Nb2Co2GaSb (space group I-42d, no. 122) by r2SCAN -> volume 16.4 Å^3/atom
Na2PtHgBi2 (space group Pmc21, no. 26), no spin by r2SCAN -> volume 26.1 Å^3/atom